Ti4BNS2 (space group P-3m1); PET-OMat-S (machine-learned potential) (remark: without LO-TO splitting); maximum zone-center phonon frequency (no LO-TO splitting): 608 cm^-1
CdZnSSe (space group P3m1), cell parameters taken from HgZnSSe; r2SCAN (remark: without LO-TO splitting); maximum zone-center phonon frequency (no LO-TO splitting): 290 cm^-1